DFT results

| crystal | space group | system | functional | energy relative to the P21/m ordering with 30% unlike pairs [meV per atom] |
|---|---|---|---|---|
| ordered Hf0.25Ti0.75Si | Pmn2_1, orthorhombic | Pmn21 chemical order, 20% hetero-pairs | MACE-MPA-0 (machine-learned potential) | -9.368 |